DFT (PBEsol) predicts that V2Fe (#70) has an average volume per atom of 12 A^3/atom.